{"compound": "tetragonal CdCoO2", "space_group": "P-4m2", "system": "-1% [110] uniaxial strain", "method": "DFT (PBEsol)", "maximum atom-resolved spin moment [Bohr magnetons]": 2.305, "strain energy per atom [meV atom⁻¹]": 0.111, "applied uniaxial stress (σ > 0 for tension) [GPa]": -0.229}
{"compound": "alpha-chromium sesquioxide", "system": "+2% equibiaxial strain in (10-10), other strain components zero", "measured": "unstrained Cr2O3 (corundum, R-3c): ordered moment 2.8 μB (for Cr, neutron diffraction)", "method": "r2SCAN meta-GGA", "maximum atom-resolved spin moment [Bohr magnetons]": 2.824, "strain energy per atom [meV atom⁻¹]": 12.22, "direction-averaged in-plane stress σip (positive for tension) [GPa]": 10.16}